DFT results

a-InGaZnO₄, In atom (bonded to 6 O; to 5 O without the defect; 2.73 Å from the defect) at interstitial H (charge -1; as a hydroxyl; nearest metals Zn at 2.6 Å, Zn at 2.7 Å, In at 2.7 Å, Ga at 3.1 Å and Ga at 3.3 Å) by HSE06 on r²SCAN geometries (remark: such values missed their lab check, which had only other elements; a learned potential made the glass; metals trap two of the electrons, and in HSE06 such forms are almost never as stable as charge +1; includes a lasting rearrangement of the glass) → nuclear quadrupole interaction constant C_Q(¹¹⁵In) 140 MHz
amorphous indium gallium zinc oxide with an atomic ratio of In:Ga:Zn = 2:2:1, In atom (bonded to 6 O; 3.72 Å from the defect) at interstitial H (charge -1; as H on metal; nearest metals Ga at 1.8 Å, In at 1.9 Å, Ga at 2.8 Å, In at 3.1 Å and In at 3.3 Å) by LAK on r²SCAN geometries (remark: such values missed their lab check, which had only other elements; a learned potential made the glass; usually not the lowest form at this charge) → nuclear quadrupole interaction constant C_Q(¹¹⁵In) -182 MHz
amorphous indium gallium zinc oxide with an atomic ratio of In:Ga:Zn = 2:1:1, In atom (bonded to 5 O; 3.46 Å from the defect) at interstitial H (charge -1; as H on metal; nearest metals Zn at 1.7 Å, Zn at 1.8 Å, In at 2.1 Å, In at 3.1 Å and In at 3.3 Å) by r²SCAN (remark: such values missed their lab check, which had only other elements; a learned potential made the glass; usually not the lowest form at this charge) → nuclear quadrupole interaction constant C_Q(¹¹⁵In) -149 MHz, EFG asymmetry parameter η 0.79
amorphous indium gallium zinc oxide with an atomic ratio of In:Ga:Zn = 4:2:3, In atom (with a share of the trapped electrons; neighbours O at 2.11, 2.13, 2.21 and 2.25 Å; nearest metal Zn at 2.74 Å; 2.8 Å from the defect) at interstitial H (charge -1; as a hydroxyl; nearest metals Zn at 2.3 Å, Ga at 2.5 Å, Zn at 2.6 Å, In at 2.8 Å and Zn at 2.9 Å) by LAK on r²SCAN geometries (remark: such values missed their lab check, which had only other elements; a learned potential made the glass; it may ionize in a larger cell; metals trap two of the electrons, and in HSE06 such forms are almost never as stable as charge +1; includes a lasting rearrangement of the glass) → nuclear quadrupole interaction constant C_Q(¹¹⁵In) -302 MHz, EFG asymmetry parameter η 0.45